crystal, space group, system, functional, remark, result
single interstitial Ir atom in a-ZrSiO4, -, "charge state q = 0, arithmetic mean over cells", DFT-r2SCAN, not checked against measurements; a learned potential made the glass; a lower path may be missing, migration barrier over 10 Å from the lowest-energy site 2.30 eV
Sn-doped anatase TiO2 (I41/amd) with 6.25% of the Ti sites substituted (1.8×10²¹ cm⁻³), -, "periodically repeated neutral dopants, lattice constants fixed at the undoped r2SCAN values, no SOC", HSE06 on r2SCAN geometries, not checked against measurements, Ω_cell × rms electron–dopant matrix element Mkk′ for k and k′ 0.66 Å⁻¹ apart at 0.12 eV from the band edge 61 eV Å³
GeSe2 in non-crystalline form, -, "reaction Ge-Se + HF → Ge-F + H-Se of one molecule with one Ge-Se bond, local geometry of one site selected for a low transition state: Ge–Se 2.56 Å, Ge–Se–Ge 111°, 2 Se nearest neighbours at the attacked Ge, 2 Ge at the leaving Se", r2SCAN+rVV10, a learned potential made the glass, ZPE correction to the energy of the unreacted molecule next to the bond (relative to the free gas and bare glass) 0.05 eV; zero-point vibrational energy correction to the reaction energy (isolated molecule and bare glass as reactants) -0.01 eV
freestanding anatase (I41/amd) TiO2 (101) slab with 6 cation layers, -, "2x1 cell, bare film, Ge-doped at 1 Ti sites, cell area 39 Å², dopants in the central layers", LDA on r2SCAN+rVV10 geometries, not checked against measurements, solution energy (taking up rutile GeO2 and giving off rutile TiO2) 0.372 eV per Ge; absolute change on doping in the vacuum-level difference between the two faces 0.02 eV
α-cristobalite SiO2(101) with a single-silanol density of 4.9 nm⁻², -, "band of the O-H stretch of weakly hydrogen-bonded OH bonded to Si and Zn (one mode per cell) at the reacting site before the step Zn-O-H* + Hf(NMe2)4 → Zn-O-Hf(NMe2)3* + HNMe2 (earlier: ZnMe2 binds at O-H and loses Me as CH4, then H2O replaces the grafted group's Me with OH, releasing CH4), cell area 1.6 nm²", rev-vdW-DF2, not checked against measurements, infrared intensity per cell for polarization perpendicular to the surface 0.4 km/mol
SiH3Cl adsorbed on Si-terminated MnP-type RhSi(011) (axes b < a < c) precovered with 20.2 Rh per nm², -, 1.58 nm² cell, RPBE//rev-vdW-DF2, the same calculation in rev-vdW-DF2 missed its lab check on clean surfaces; an adsorbed state may be short-lived; it may split as it lands, adsorbate binding energy (negative = attractive) -0.02 eV
zinc-blende GaP, F-43m, "Zn on Ga's site next to Zn on Ga's site, charge -1, spin 1/2, about C2v symmetry, nucleus: Ga with 4 P at 2.32 to 2.37 Å, 2.32 Å from the atom with the most spin, mean of 2 alike", DD-PBE0 on HSE06 geometries, probably depends on the cell's size; the isotropic part lacks core polarization, isotropic hyperfine parameter a(⁶⁹Ga) -29.3 MHz; ⁶⁹Ga anisotropic hyperfine parameter b (A∥ = a + 2b) -0.75 MHz
monoclinic hafnium oxide, P21/c, "O monovacancy next to the H interstitial, 4-fold Hf-coordinated O site, mean distance 2.20 Å, total magnetic moment 1 μB for q = 0 and 0 μB for q = -1, metastable configuration for q = 0", DFT-r2SCAN, one charge is never the lowest (negative U); one vibration describes it poorly; from an extrapolated curve; such values missed their lab check, "HR factor, q = -1, starting at the q = 0 geometry 20"
"surface of amorphous InGaZnO4, initially clean, with HF adsorbed at an areal density of 3.4 nm⁻²", -, 1.16 nm² surface cell, r2SCAN+rVV10, "a rebuilt layer, which a real surface needn't reach; from a provisional projection; one patch of a glass that a learned potential made", "pre-modification mean ICOHP of the back bonds to O that survive, at surface Ga that becomes bonded to 1 added F -5.61 eV; avg. ICOHP (Ga–O back bonds, intact), after modification, surface Ga bound to 1 added F -6.38 eV"
"NO/graphene (one molecule, free-standing sheet, one C6 ring missing, 6 rim C replaced by O)", -, at the saddle point for passage through the sheet, HSE06-D3(BJ) on r2SCAN+rVV10 geometries, -, magnetic moment from the integrated net spin density 1 Bohr magnetons
periclase (magnesium oxide), -, "substitutional B impurity at the Mg site, total spin moment of 1 μB in the 0 charge state and 0 μB in the -1 charge state", DFT-r2SCAN, this method missed its lab check, ε(1−/0) − Ev 5.43 eV; Ec − ε(1−/0) 0.26 eV
the gas-phase dissociation La(OH)(OiPr)2⁻ → La(OiPr)2⁻ + OH, -, -, ωB97M-V//ωB97X-D3(BJ), not checked against measurements, ΔE of dissociation at 0 K 4.85 eV
"Si adatom on MoSi2(101) (C11b phase, Si-terminated)", -, "bulk-terminated, minimum-surface-energy termination", DFT-r2SCAN, this method missed its lab check on pure metals' adatoms; this ideal face wouldn't be stable in equilibrium, migration energy along [010] 0.31 eV; migration energy perpendicular to [010] 0.57 eV
FE Hf0.5Zr0.5O2(001) (Pca2_1) between Si-terminated CoSi2(001) plates with no voltage across them, -, "t = 8 cation layers, ordered alloy, fluorite CoSi2 strain-matched to the film, abrupt monodomain model, P = 0 for cubic fluorite", PBEsol with a finer k-mesh on r2SCAN+rVV10 geometries, the same calculation in r2SCAN+rVV10 missed its lab check; the electrode is strained by up to 5.1%; includes any change in the interface's bonding, ferroelectric modulation of the electron barrier height (polarisation away from minus towards the electrode) 0.01 eV
HfZrO4, Pc, "Al on Hf's site next to N on O's site, polar orthorhombic phase, Hf and Zr in alternate (001) planes, charge +1, spin 1/2, on the O site with 2 Hf and 1 Zr at a mean 2.11 Å, about C1 symmetry, nucleus: Zr with 7 O at 2.04 to 2.30 Å, 3.08 Å from the atom with the most spin", PBEsol on HSE06 geometries, the isotropic part is numerically unsure by about 3 MHz; the isotropic part lacks core polarization, ⁹¹Zr isotropic hyperfine coupling constant -22.1 MHz
TaB2 (tantalum diboride), P6/mmm, "single additional Cu atom, in a B site, the original B pushed off it", DFT-r2SCAN, -, Cu magnetic moment 0 Bohr magnetons; Ω_rel 18.7 Å³; minimum Cu-B distance 1.94 Å